DFT results

ordered Sc0.75In0.25N (#123) | GGA-PBEsol | unit-cell parameter a: 3.191 Å | c: 9.089 Å | mass density: 5.486 g/cc | average nearest-neighbor distance: 2.225 Å
ScFe2Co2Ge2 (Pnnm) | GGA-PBE | unit-cell parameter a: 6.594 Å | b: 7.320 Å | c: 3.978 Å
barium lead tin oxide BaPbSn2O6 (#123), +0.5% [001] uniaxial strain | r²SCAN | unit-cell parameter a: 4.104 Å | c: 8.252 Å | mass density: 8.098 g/cc | average nearest-neighbor distance: 2.222 Å | minimum first-shell distance around O: 2.043 Å | maximum first-shell bond length around oxygen: 2.083 Å
AsB (#194) | r²SCAN+rVV10 | unit-cell parameter a: 3.368 Å | c: 7.514 Å | mass density: 3.858 g/cc | average nearest-neighbor distance: 1.944 Å | minimum first-shell distance around B: 1.944 Å | maximum first-shell bond length around boron: 1.944 Å; vs experiment: AsB (F-43m): density = 5.22 g/cm³